Task: estimate the r2SCAN result for a single interstitial Ni atom in a-In2O3 (charge state +2, averaged over the lowest-energy site in each cell) (remark: a learned potential made the glass; charge or spin leaves the guest in some cells; an electronic state is unsure).
Answer: Bader charge of Ni 1.29 e and net spin moment 1 μB

Q: What does r2SCAN give for Ni on Al's site in Mo3Al in Pm-3n?
A: The Bader charge of Ni is -0.57 e, the magnetic moment of Ni is 0 μB, the relaxation volume is -2.9 Å³ and the shortest Ni-Mo distance is 2.73 Å.

Task: estimate the r2SCAN result for a single interstitial Ni atom in a-AlN (charge state -1, averaged over the lowest-energy site in each cell) (remark: a learned potential made the glass; charge or spin leaves the guest in some cells).
Answer: Bader charge of Ni -0.66 e and net spin moment 1 μB

Q: What does r2SCAN give for Ni migration by the vacancy mechanism in TaB2 in P6/mmm (on Ta's site, paired with a vacancy of Ta)?
A: The Bader charge of Ni (in the lowest state) is 0.26 e, the magnetic moment of Ni (in the lowest state) is 0 μB, the relaxation volume (in the lowest state) is -4.9 Å³ and the shortest Ni-B distance (in the lowest state) is 2.05 Å.